First-principles data

r2SCAN gives the indium aluminum molybdenum oxide InAlMoO<sub>6</sub> (space group P4<sub>2</sub>nm) a vibrational free energy F<sub>vib</sub> at T = 50 K of 75 meV atom⁻¹, a vibrational free energy F<sub>vib</sub> at T = 100 K of 74 meV atom⁻¹, a vibrational free energy F<sub>vib</sub> at T = 200 K of 67 meV atom⁻¹, a vibrational free energy F<sub>vib</sub> at T = 298 K of 54 meV atom⁻¹, a vibrational free energy F<sub>vib</sub> at T = 600 K of -22 meV atom⁻¹ and a vibrational free energy F<sub>vib</sub> at T = 1000 K of -176 meV atom⁻¹.
r2SCAN+U predicts that the lithium cerium oxide LiCeO<sub>2</sub> (space group P2<sub>1</sub>/c) has a vibrational free energy F<sub>vib</sub> at T = 50 K of 57 meV atom⁻¹, a vibrational free energy F<sub>vib</sub> at T = 100 K of 55 meV atom⁻¹, a vibrational free energy F<sub>vib</sub> at T = 200 K of 45 meV atom⁻¹, a vibrational free energy F<sub>vib</sub> at T = 298 K of 27 meV atom⁻¹, a vibrational free energy F<sub>vib</sub> at T = 600 K of -67 meV atom⁻¹ and a vibrational free energy F<sub>vib</sub> at T = 1000 K of -248 meV atom⁻¹.
r2SCAN predicts that tantalum diboride (TaB<sub>2</sub>) (space group I4<sub>1</sub>/amd) has a vibrational free energy F<sub>vib</sub> at T = 50 K of 84 meV atom⁻¹, a vibrational free energy F<sub>vib</sub> at T = 100 K of 83 meV atom⁻¹, a vibrational free energy F<sub>vib</sub> at T = 200 K of 76 meV atom⁻¹, a vibrational free energy F<sub>vib</sub> at T = 298 K of 63 meV atom⁻¹, a vibrational free energy F<sub>vib</sub> at T = 600 K of -9 meV atom⁻¹ and a vibrational free energy F<sub>vib</sub> at T = 1000 K of -157 meV atom⁻¹.
r2SCAN+rVV10 gives CH<sub>3</sub>KO<sub>4</sub>S (space group P2<sub>1</sub>/c) a vibrational free energy F<sub>vib</sub> at T = 50 K of 159 meV atom⁻¹, a vibrational free energy F<sub>vib</sub> at T = 100 K of 157 meV atom⁻¹, a vibrational free energy F<sub>vib</sub> at T = 200 K of 147 meV atom⁻¹, a vibrational free energy F<sub>vib</sub> at T = 298 K of 133 meV atom⁻¹, a vibrational free energy F<sub>vib</sub> at T = 600 K of 62 meV atom⁻¹ and a vibrational free energy F<sub>vib</sub> at T = 1000 K of -75 meV atom⁻¹.
r2SCAN predicts that Sr2PbZrO6 (space group P21/c) has a vibrational free energy F<sub>vib</sub> at T = 50 K of 53 meV atom⁻¹, a vibrational free energy F<sub>vib</sub> at T = 100 K of 50 meV atom⁻¹, a vibrational free energy F<sub>vib</sub> at T = 200 K of 38 meV atom⁻¹, a vibrational free energy F<sub>vib</sub> at T = 298 K of 17 meV atom⁻¹, a vibrational free energy F<sub>vib</sub> at T = 600 K of -86 meV atom⁻¹ and a vibrational free energy F<sub>vib</sub> at T = 1000 K of -279 meV atom⁻¹.
r2SCAN gives lithium disilicate (Li<sub>2</sub>Si<sub>2</sub>O<sub>5</sub>) (space group Ccc2) a vibrational free energy F<sub>vib</sub> at T = 50 K of 96 meV atom⁻¹, a vibrational free energy F<sub>vib</sub> at T = 100 K of 95 meV atom⁻¹, a vibrational free energy F<sub>vib</sub> at T = 200 K of 90 meV atom⁻¹, a vibrational free energy F<sub>vib</sub> at T = 298 K of 79 meV atom⁻¹, a vibrational free energy F<sub>vib</sub> at T = 600 K of 15 meV atom⁻¹ and a vibrational free energy F<sub>vib</sub> at T = 1000 K of -120 meV atom⁻¹.
r2SCAN predicts that Cs3P6N11 (space group P4132) has a vibrational free energy F<sub>vib</sub> at T = 50 K of 101 meV atom⁻¹, a vibrational free energy F<sub>vib</sub> at T = 100 K of 99 meV atom⁻¹, a vibrational free energy F<sub>vib</sub> at T = 200 K of 90 meV atom⁻¹, a vibrational free energy F<sub>vib</sub> at T = 298 K of 76 meV atom⁻¹, a vibrational free energy F<sub>vib</sub> at T = 600 K of 4 meV atom⁻¹ and a vibrational free energy F<sub>vib</sub> at T = 1000 K of -141 meV atom⁻¹.
r2SCAN predicts that Mg3MnS4 (space group P2/c) has a vibrational free energy F<sub>vib</sub> at T = 50 K of 40 meV atom⁻¹, a vibrational free energy F<sub>vib</sub> at T = 100 K of 38 meV atom⁻¹, a vibrational free energy F<sub>vib</sub> at T = 200 K of 25 meV atom⁻¹, a vibrational free energy F<sub>vib</sub> at T = 298 K of 1 meV atom⁻¹, a vibrational free energy F<sub>vib</sub> at T = 600 K of -111 meV atom⁻¹ and a vibrational free energy F<sub>vib</sub> at T = 1000 K of -320 meV atom⁻¹.
r2SCAN+U predicts that the manganese aluminum titanium oxide MnAl<sub>2</sub>TiO<sub>6</sub> (space group R3) has a vibrational free energy F<sub>vib</sub> at T = 50 K of 79 meV atom⁻¹, a vibrational free energy F<sub>vib</sub> at T = 100 K of 78 meV atom⁻¹, a vibrational free energy F<sub>vib</sub> at T = 200 K of 73 meV atom⁻¹, a vibrational free energy F<sub>vib</sub> at T = 298 K of 62 meV atom⁻¹, a vibrational free energy F<sub>vib</sub> at T = 600 K of -7 meV atom⁻¹ and a vibrational free energy F<sub>vib</sub> at T = 1000 K of -151 meV atom⁻¹.
r2SCAN+rVV10 predicts that Sc<sub>3</sub>AsTe<sub>3</sub> (space group P2<sub>1</sub>/m) has a vibrational free energy F<sub>vib</sub> at T = 50 K of 27 meV atom⁻¹, a vibrational free energy F<sub>vib</sub> at T = 100 K of 22 meV atom⁻¹, a vibrational free energy F<sub>vib</sub> at T = 200 K of 1 meV atom⁻¹, a vibrational free energy F<sub>vib</sub> at T = 298 K of -32 meV atom⁻¹, a vibrational free energy F<sub>vib</sub> at T = 600 K of -176 meV atom⁻¹ and a vibrational free energy F<sub>vib</sub> at T = 1000 K of -427 meV atom⁻¹.
r2SCAN predicts that AgCuGeSe3 (space group Cc) has a vibrational free energy F<sub>vib</sub> at T = 50 K of 24 meV atom⁻¹, a vibrational free energy F<sub>vib</sub> at T = 100 K of 18 meV atom⁻¹, a vibrational free energy F<sub>vib</sub> at T = 200 K of -8 meV atom⁻¹, a vibrational free energy F<sub>vib</sub> at T = 298 K of -45 meV atom⁻¹, a vibrational free energy F<sub>vib</sub> at T = 600 K of -201 meV atom⁻¹ and a vibrational free energy F<sub>vib</sub> at T = 1000 K of -469 meV atom⁻¹.
r2SCAN predicts that TbNi4Si (space group Cmmm) has a vibrational free energy F<sub>vib</sub> at T = 50 K of 37 meV atom⁻¹, a vibrational free energy F<sub>vib</sub> at T = 100 K of 34 meV atom⁻¹, a vibrational free energy F<sub>vib</sub> at T = 200 K of 18 meV atom⁻¹, a vibrational free energy F<sub>vib</sub> at T = 298 K of -8 meV atom⁻¹, a vibrational free energy F<sub>vib</sub> at T = 600 K of -130 meV atom⁻¹ and a vibrational free energy F<sub>vib</sub> at T = 1000 K of -350 meV atom⁻¹.
r2SCAN+U gives the magnesium iron indium oxide MgFeInO<sub>4</sub> (space group Imma) a vibrational free energy F<sub>vib</sub> at T = 50 K of 67 meV atom⁻¹, a vibrational free energy F<sub>vib</sub> at T = 100 K of 66 meV atom⁻¹, a vibrational free energy F<sub>vib</sub> at T = 200 K of 58 meV atom⁻¹, a vibrational free energy F<sub>vib</sub> at T = 298 K of 44 meV atom⁻¹, a vibrational free energy F<sub>vib</sub> at T = 600 K of -37 meV atom⁻¹ and a vibrational free energy F<sub>vib</sub> at T = 1000 K of -199 meV atom⁻¹.
r2SCAN predicts that Al<sub>2</sub>ZnSeS<sub>3</sub> (space group P1) has a vibrational free energy F<sub>vib</sub> at T = 50 K of 46 meV atom⁻¹, a vibrational free energy F<sub>vib</sub> at T = 100 K of 43 meV atom⁻¹, a vibrational free energy F<sub>vib</sub> at T = 200 K of 30 meV atom⁻¹, a vibrational free energy F<sub>vib</sub> at T = 298 K of 7 meV atom⁻¹, a vibrational free energy F<sub>vib</sub> at T = 600 K of -104 meV atom⁻¹ and a vibrational free energy F<sub>vib</sub> at T = 1000 K of -309 meV atom⁻¹.
r2SCAN predicts that Ca4Sn3GeN8 (space group R-3m) has a vibrational free energy F<sub>vib</sub> at T = 50 K of 62 meV atom⁻¹, a vibrational free energy F<sub>vib</sub> at T = 100 K of 60 meV atom⁻¹, a vibrational free energy F<sub>vib</sub> at T = 200 K of 52 meV atom⁻¹, a vibrational free energy F<sub>vib</sub> at T = 298 K of 36 meV atom⁻¹, a vibrational free energy F<sub>vib</sub> at T = 600 K of -52 meV atom⁻¹ and a vibrational free energy F<sub>vib</sub> at T = 1000 K of -223 meV atom⁻¹.
r2SCAN predicts that rubidium silanide (RbSiH<sub>3</sub>) (space group P2<sub>1</sub>/m) has a vibrational free energy F<sub>vib</sub> at T = 50 K of 127 meV atom⁻¹, a vibrational free energy F<sub>vib</sub> at T = 100 K of 124 meV atom⁻¹, a vibrational free energy F<sub>vib</sub> at T = 200 K of 110 meV atom⁻¹, a vibrational free energy F<sub>vib</sub> at T = 298 K of 90 meV atom⁻¹, a vibrational free energy F<sub>vib</sub> at T = 600 K of 1 meV atom⁻¹ and a vibrational free energy F<sub>vib</sub> at T = 1000 K of -163 meV atom⁻¹.